DFT (PBE) predicts that In2AlGa2As5 (space group P1) (remark: doubtful: it includes the strain energy of another functional's geometry) has a mixing energy relative to In2Ga3As5 and In2Al3As5 in the C2 structure of 0.930 meV atom⁻¹.